Calculated properties

formula	space group	theory	energy separation between the CBM and the opposite-spin conduction band edge [eV]	interband spacing to the next-higher band at the electron band edge [eV]	minimum energy spacing between the highest and second-highest valence bands near the band edge [eV]	hole effective mass in the lightest direction [m0]	largest principal effective mass of holes [m0]	energy separation between the VBM and the opposite-spin valence band edge [eV]
NaScP2S6	Fdd2	a calculation of effective masses (r2SCAN on HSE06's structure, without spin-orbit coupling)	0.00	0.12	0.00	2.04	7.08	0.00
CdZn7Se8	F-43m	a calculation of effective masses (r2SCAN on HSE06's structure, without spin-orbit coupling)	0.00	1.30	0.00	0.72	0.72	0.00
GaTaO3	C2/m	a calculation of effective masses (r2SCAN on HSE06's structure, without spin-orbit coupling)	0.00	0.37	0.59	0.93	37.38	0.00